{"compound": "Ag2CdSnSe4", "space_group": "I-42m", "system": "+4.5% biaxial strain in the (110) plane", "method": "optB88-vdW", "remark": "without LO-TO splitting", "highest phonon wavenumber at q = 0 (without LO–TO splitting) [cm^-1]": 197}